Simulation summary

Compound  Space group  System  Theory  Remark  Result
OsAl intermetallic  Pm-3m, #221  interstitial iodine diffusion, at rest I takes a site of Al and pushes that atom out  r²SCAN+rVV10 + harmonic transition-state theory on rescaled r²SCAN geometries and vibrations  not checked against measurements; the lowest interstitial has a host atom off its site, which may take a high barrier to reach; the small cell strains the interstitial, raising its energy; the small cell strains the saddle, raising its energy; one saddle of the network is mostly a move of host atoms, with an assumed prefactor; most of the impurity would be trapped at vacancies, so a measured diffusivity would be lower; reaching this path from the most stable site may cost more  common logarithm of the diffusion constant in m² s⁻¹ at 100 °C -24.2; common logarithm of the diffusion constant in m² s⁻¹ at 400 °C -16.8; common logarithm of the diffusion constant in m² s⁻¹ at 800 °C -13.3; diffusion activation energy Q (from the slope of the Arrhenius plot at 400 °C) 1.24 eV; log10 of the diffusion pre-exponential factor D0 (m²/s) at 400 °C -7.5
monoclinic ZrO2  P21/c  interstitial O, net spin 0 μB at charge +2 and 1 μB at charge +1  r²SCAN  one charge is never the lowest (negative U); such values missed their lab check  effective phonon energy at charge +2, +2/+1 configuration coordinate 48 meV; Franck–Condon energy EFC in final charge state +1, from the ground-state geometry of initial charge state +2 3.33 eV; HR factor, q = +1, starting at the q = +2 geometry 100; effective phonon energy at charge +1, +2/+1 configuration coordinate 30 meV
wurtzite GaN  P63mc  Al on Ga's site next to F on N's site, charge +1, spin 1/2, about Cs symmetry, nucleus: Ga with 4 N at 1.94 to 1.95 Å, 3.13 Å from the atom with the most spin, mean of 2 alike  DD-PBE0 on HSE06 geometries  this charge is never the stable one; the isotropic part lacks core polarization  A_iso(⁶⁹Ga) 55.7 MHz; axial hyperfine coupling constant b of ⁶⁹Ga (with A∥ = a + 2b) 2.55 MHz
non-crystalline Ga-Zn oxide of metal composition Ga:Zn = 1:2  -  O atom (bonded to 2 Ga and 1 Zn; 2.92 Å from the defect) at an O vacancy (charge +2; the missing O was bonded to 3 Zn; nearest metals Zn at 2.1 Å, Zn at 2.7 Å, Zn at 2.7 Å, Ga at 3.2 Å and Zn at 3.3 Å)  LAK on r²SCAN geometries  such values missed their lab check; a learned potential made the glass; includes a lasting rearrangement of the glass  oxygen-17 quadrupolar coupling C_Q 4.37 MHz
amorphous InGaZnO4 of low density (5.24 g/cm³)  -  O atom (bonded to 3 In and 1 Zn; 2.78 Å from the defect) at interstitial H (charge +1; as a hydroxyl; nearest metals Ga at 2.4 Å, Ga at 2.6 Å, In at 2.8 Å, In at 3.1 Å and Zn at 3.3 Å)  r²SCAN  such values missed their lab check; a learned potential made the glass; includes a lasting rearrangement of the glass; the sign means little, as η is near 1  oxygen-17 quadrupolar coupling C_Q 2.92 MHz; quadrupolar asymmetry parameter ηQ 0.92
CuCl(110) surface  -  ligand transfer Cl* + Ga(CH3)3 → CH3* + GaCl(CH3)2, which hands CH3 to a top Cu atom (originally bonded to 3 Cl), 1.60 nm² cell  r²SCAN+rVV10  other bonds change too; the whole slab distorted, so it may not be the real surface  ΔE_ZPE for the barrier measured from the adsorbed state -0.01 eV; difference in zero-point vibrational energy between the transition state and the separated reactants 0.00 eV
amorphous In-Ga-Zn-O (In:Ga:Zn = 2:3:1)  -  O atom (bonded to 1 In, 1 Ga and 1 Zn; 2.99 Å from the defect) at an O vacancy (charge 0; the missing O was bonded to 1 In, 1 Ga and 1 Zn; nearest metals In at 1.8 Å, Ga at 2.0 Å, Zn at 2.2 Å, In at 3.3 Å and In at 3.5 Å)  LAK on r²SCAN geometries  such values missed their lab check; a learned potential made the glass; includes a lasting rearrangement of the glass  oxygen-17 quadrupolar coupling C_Q 3.92 MHz
penetration of atomic boron into the scandium-terminated (010) surface of ScSi  -  axes c < a < b, 1.7 B atoms/nm², from its most stable site up to 2.15 Å deep to that 2.15 to 4.3 Å deep  rev-vdW-DF2  not checked against measurements; run without spin, though it may be magnetic; metastable, as a structure with a displaced host atom lies over 1 eV lower; the saddle leads to a state with a displaced host atom; not the effective barrier, as the route passes a lower minimum that would trap the atom  energy of the saddle point relative to the starting site, without zero-point energy 0.81 eV
hafnium diboride  P6/mmm, #191  osmium dopant on a boron site  PBEsol on r²SCAN geometries  not checked against measurements; may not be converged with the cell's size  dissolution energy of Os with elemental bulk Os and B as reference states 7.15 eV
pristine Pt(111)  -  ordered monolayer of the alkyne C12H5F17 (R-C≡CH → RCC* + ½ H2, R = 1H,1H,2H,2H-perfluorodecyl)  BEEF-vdW on rev-vdW-DF2 geometries  not checked against measurements; a small difference, which magnifies errors  grafting energy per additional molecule between grafting densities of 2.50 and 3.00 nm⁻² (negative = favourable) -1.5 eV; grafting energy per additional molecule between grafting densities of 3.00 and 3.75 nm⁻² (negative = favourable) -0.9 eV
bare Ni(111) surface  -  etch step HF(g) → F (on 3 Ni) + H (on 3 Ni) (HF breaking its H-F bond), 0.83 nm² cell  r²SCAN+rVV10  not checked against measurements  adsorption energy before reaction (negative if bound) -0.26 eV; energy of reaction, separated reactants to product -1.19 eV
polar orthorhombic (Pca21) Hf0.5Zr0.5O2 with Mg on 6.25% of the cation sites and Nb on 12.5% of the cation sites  -  stress-free, one quasi-random Hf13Zr13Nb4Mg2O64 cell, uniform polarization reversal with the polar and spacer layers swapping roles  GGA-PBEsol  the same calculation in r2SCAN+rVV10 missed its lab check; real films switch at far lower fields  forward-switching intrinsic Ec, from the steepest gradient of the energy–polarization path 8.7 MV/cm; intrinsic coercive field for backward switching, from the steepest slope of the energy path 9.4 MV/cm